First-principles data

copper titanium sulfide (Cu₄TiS₄) (I4̄2m) by LDA => theoretical smallest direct gap 1.712 eV